DFT results

HfO2 (Pca21), Y on Hf's site next to a vacancy of O, charge +2, spin 1/2, on the O site with 3 Hf at a mean 2.10 Å, about C1 symmetry, nucleus: O with 3 Hf at 2.05 to 2.33 Å and 1 O at 2.30 Å, 2.3 Å from the atom with the most spin
functional: PBEsol on HSE06 geometries
remark: the electron may be partly the host's own
isotropic ¹⁷O hyperfine coupling a: -27.0 MHz
axial ¹⁷O hyperfine coupling b (A∥ = a + 2b): -53.3 MHz
quadrupole coupling eQVzz/h of ¹⁷O: -5.05 MHz
net spin on the atom (in its Voronoi cell): 0.343 electrons

alpha-Al2O3 (R-3c), Y on Al's site next to interstitial H, charge 0, spin 1/2, about C1 symmetry, nucleus: O with 4 Al at 1.87 to 2.01 Å and 1 H at 2.01 Å, 2.01 Å from the atom with the most spin
functional: DD-PBE0 on HSE06 geometries
remark: this charge is never the stable one
isotropic ¹⁷O hyperfine coupling a: -44.3 MHz
axial ¹⁷O hyperfine coupling b (A∥ = a + 2b): -10.0 MHz
quadrupole coupling eQVzz/h of ¹⁷O: 2.15 MHz
net spin on the atom (in its Voronoi cell): 0.054 electrons